Simulation summary

Task: estimate the r2SCAN result for SrAg5Zn7 in Imm2.
Answer: colour CIELAB (L*) 91, colour CIELAB (a*) 0.00, colour CIELAB (b*) 4 and colour CIELAB (C*) 4

Task: estimate the r2SCAN result for Sr2NiZn7 in P-4m2.
Answer: resistivity times mean free path along worst axis 24.6 ×10⁻¹⁶ Ω m²